Computed values

With r²SCAN, we obtain for tetragonal Y-Au-Sn compound Y2Au2Sn in P42/mnm a ΔEf of -0.92 eV per atom. With r²SCAN, we obtain for cubic Li-Mg-Pt compound LiMgPt in F-43m an average interband ε2 from 800 to 2500 nm of 14.2, an average C_abs/V of a small sphere in water (λ = 700–1350 nm) of 7.7 μm² per μm³ and an average C_abs/V of a small sphere in water (λ = 400–700 nm) of 25.4 μm² per μm³. With G0W0 from r²SCAN (with r²SCAN's spin-orbit coupling added), we obtain for triclinic K3GeO3(NH2) in P-1 a calculated min. direct gap (G0W0, incl. SOC) of 6.26 eV and a calculated minimum direct gap minus fundamental gap from G0W0 with spin-orbit coupling of 0.08 eV. Calculations on hexagonal RbZnSF in P63mc with r²SCAN yield a volume of 21.9 Å³ per atom.